Simulation summary

Formula, Case, Functional, Remark, +1/0 CTL referenced to the VBM of amorphous Y2O3 [eV], 0/-1 CTL referenced to the VBM of amorphous Y2O3 [eV]
interstitial H near the a-Y2O3/a-SiO2 interface, "site in a-Y2O3 at 3.7 Å from interface no. 1, bound to 1 O in the +1 state and to 3 Y in the -1 state", HISS, "one site in one model; a metastable level in HSE06; includes a wider rearrangement of the stack; the H stays a proton, with its electrons on the stack's own atoms; its depth differs with its charge; the same calculation in HSE06 missed its lab check", 5.01, 2.02